crystal, symmetry, case, functional, remark, defect formation enthalpy ΔHf [eV]
SrHfO3, Pnma, "neutral H interstitial, 40-atom cell, from the pure elements", r2SCAN+D3(BJ)-ATM, doubtful: it includes the strain energy of another functional's geometry, 3.3
ZrHfCN, No. 156, "neutral Zr vacancy (V_Zr), 36-atom simulation cell, with respect to the elemental phases", DFT-PBEsol, -, 6.6
Cu-Al compound CuAl7, No. 65, "neutral Al vacancy (V_Al) (next to 11 Al and 1 Cu), 32-atom cell, Cu-rich growth conditions", PET-OMat-S (machine-learned potential), -, 0.4
ordered AlAs0.5P0.5, No. 156, "neutral Li at an interstitial site (Li_i), 36-atom simulation cell, with respect to the elemental phases", DFT-PBE, -, 0.6
hafnium zirconium tantalum oxide (Hf2ZrTaO8), No. 38, "neutral O vacancy (V_O) (site 6 of 6), 24-atom simulation cell, with respect to the elemental phases", SevenNet-l3i5 (machine-learned potential), -, 4.4
hafnium titanium niobium nitride (Hf2Ti2NbN5), No. 160, "neutral Ti vacancy (V_Ti) (site 2 of 2), 40-atom simulation cell, with respect to the elemental phases", PET-OMAD-S (machine-learned potential), -, 2.8
ordered PtGe0.25Si0.75, No. 6, "neutral Pt vacancy (V_Pt) (site 1 of 4), 32-atom simulation cell, with respect to the elemental phases", DFT-PBE, doubtful: it includes the strain energy of another functional's geometry, 1.5
ordered GaTe0.25Se0.75, No. 156, "neutral Se vacancy (V_Se) (site 2 of 3), 32-atom simulation cell, with respect to the elemental phases", rev-vdW-DF2, doubtful: it includes the strain energy of another functional's geometry, 2.8
211 MAX phase AlNb2C, -, "neutral Nb on the Al site (Nb_Al), 32-atom simulation cell, with respect to the elemental phases", DFT-r2SCAN, doubtful, 1.2
cadmium zinc tin oxide (CdZnSnO4), No. 74, "neutral O vacancy (V_O) (next to 2 Cd, 1 Sn and 1 Zn), 28-atom simulation cell, with respect to the elemental phases", MACE-MPA-0 (machine-learned potential), -, 3.6
ordered Hg0.5Zn0.5S0.5Se0.5, No. 160, "neutral Se vacancy (V_Se), 28-atom simulation cell, with respect to the elemental phases", DFT-PBEsol, doubtful: it includes the strain energy of another functional's geometry, 2.2
cubic perovskite TiSrO3, -, "neutral Ti on the Sr site (Ti_Sr), 40-atom simulation cell, with respect to the elemental phases", PET-OMat-S (machine-learned potential), -, 4.7
ordered Ge2.5Si0.5N4, No. 6, "neutral N vacancy (V_N) (site 1 of 8), 28-atom simulation cell, with respect to the elemental phases", SevenNet-l3i5 (machine-learned potential), -, 1.7
ordered Cd0.5Hg0.5Se0.5Te0.5, No. 156, "neutral Te vacancy (V_Te), 36-atom simulation cell, with respect to the elemental phases", PET-OMat-S+D3(BJ) (machine-learned potential), -, 1.4
ThAu, Cmcm, "neutral Th vacancy, under +1.5% of biaxial strain in the (001) plane, 24-atom cell, Au-rich", DFT-PBEsol, -, 1.6
LiRhAl2, Fm-3m, "neutral Al vacancy, 32-atom cell, from the pure elements", LAK, doubtful: it includes the strain energy of another functional's geometry, 2.0
tantalum oxide (Ta2O5), No. 65, "neutral H at an interstitial site (H_i), 28-atom cell, Ta-rich growth conditions", DFT-PBEsol, -, 0.2
Mg-Au-Ag compound Mg6AuAg, No. 123, "neutral Mg on the Au site (Mg_Au), 32-atom simulation cell, with respect to the elemental phases", DFT (LDA), doubtful: it includes the strain energy of another functional's geometry, 1.7
ordered Sc0.5In0.5N, No. 156, "neutral native N interstitial (N_i), 36-atom simulation cell, with respect to the elemental phases", DFT-PBEsol, -, 2.2
barium zirconium tin oxide (Ba2ZrSnO6), No. 123, "neutral native Zr interstitial (Zr_i), 30-atom simulation cell, with respect to the elemental phases", SCAN, doubtful: it includes the strain energy of another functional's geometry, 5.0
Si6C5Ge, No. 25, "neutral C vacancy (V_C) (site 3 of 3), 48-atom simulation cell, with respect to the elemental phases", DFT-PBEsol, -, 3.4
tungsten ruthenium iridium oxide (WRuIr2O8), No. 65, "neutral O vacancy (V_O) (next to 1 Ir, 1 Ru and 1 W), 24-atom simulation cell, with respect to the elemental phases", DFT-PBE, -, 3.4
4H-SnS2, -, "neutral S vacancy (V_S) (site 2 of 2), 24-atom cell, S-rich growth conditions", DFT-PBEsol, doubtful: it includes the strain energy of another functional's geometry, 1.6
L21 AlRu2Nb, -, "neutral Al vacancy (V_Al), 32-atom simulation cell, with respect to the elemental phases", PET-MAD-S 1.6 (machine-learned potential), -, 3.9
tungsten boride (W2B), No. 140, "neutral W vacancy (V_W), 24-atom cell, B-rich growth conditions", SevenNet-l3i5 (machine-learned potential), -, 1.8
GeO2, I41/amd, "neutral O vacancy, 30-atom cell, Ge-rich", DFT-PBE, -, 1.7
Ru-Co-Sn compound Ru2CoSn, No. 225, "neutral Co on the Sn site (Co_Sn), 32-atom simulation cell, with respect to the elemental phases", PET-OMat-S (machine-learned potential), -, 1.4
MgCdF4, Cmmm, "neutral Cd vacancy, under +1.5% of biaxial strain in the (010) plane ({110} on the underlying tetragonal axes), 24-atom cell, from the pure elements", DFT-PBEsol, doubtful, 8.0
Al4In2NP5, No. 1, "neutral P on the Al site (P_Al) (site 3 of 4), 24-atom simulation cell, with respect to the elemental phases", WC, doubtful: it includes the strain energy of another functional's geometry, 2.3
platinum silicide (Pt2Si3), No. 194, "neutral Pt vacancy (V_Pt), 30-atom cell, Pt-rich growth conditions", PET-OMAD-S (machine-learned potential), -, 2.5
Hf3Ru3BiAs2, P3, "neutral As vacancy (next to 6 Hf and 3 Ru), 27-atom cell, from the pure elements", DFT-PBE, doubtful: it includes the strain energy of another functional's geometry, 2.2
Si clathrate VIII, -, "neutral vacancy (V_Si) (site 3 of 4), 46-atom simulation cell, with respect to the elemental phases", SevenNet-0 (machine-learned potential), -, 2.0